Simulation summary

When the (110) surface of InRu$_3$Nb$_2$ in P4/mmm, #123 (4.5 Å film) is calculated with vdW-DF-cx, the average DOS within approximately ±0.2 eV of the Fermi level is 0.859 states/eV per atom. When Ag$_2$PdBa in R$\bar{3}$m, #166 is calculated with TM, the average DOS within approximately ±0.2 eV of the Fermi level is 0.427 states/eV per atom and the average v$_F$ is 5.972 10⁵ m/s. We ran DFT-r2SCAN on TaIrAl in P-62m and found that its average DOS within approximately ±0.2 eV of the Fermi level is 0.362 states/eV per atom. When the (100) surface of Ag$_2$LaSi$_2$ in I4/mmm, #139 (8.5 Å film) is calculated with DFT-r2SCAN, the average DOS within approximately ±0.2 eV of the Fermi level is 0.461 states/eV per atom. When the (110) surface of ScPt5Zn4 in P4/mmm (6.1 Å film) is calculated with DFT-HSE06 (remark: doubtful), the average DOS within approximately ±0.2 eV of the Fermi level is 0.284 states/eV per atom. We ran DFT (LDA) on the (100) surface of CuPd$_3$Fe in Cmcm, #63 (5.8 Å film) and found that its average DOS within approximately ±0.2 eV of the Fermi level is 0.841 states/eV per atom, its spin polarisation in the vicinity of the Fermi level is -69.52 % and its largest single-site spin moment (m$_{max}$) is 3.409 μB. When the (11$\bar{2}$0) surface of VGe$_2$ (vanadium digermanide) in P6$_2$22, #180 (6.3 Å film) is calculated with BEEF-vdW, the average DOS within approximately ±0.2 eV of the Fermi level is 0.648 states/eV per atom. We ran DFT-PBEsol on Mn3Ge in P63/mmc and found that its average DOS within approximately ±0.2 eV of the Fermi level is 1.284 states/eV per atom, its spin polarisation in the vicinity of the Fermi level is 51.68 % and its largest single-site spin moment (m$_{max}$) is 1.461 μB. Experimentally, Mn3Ge (P63/mmc) has an ordered moment of 2.4 μB (D0_19, for Mn, 77 K, composition Mn3.4Ge).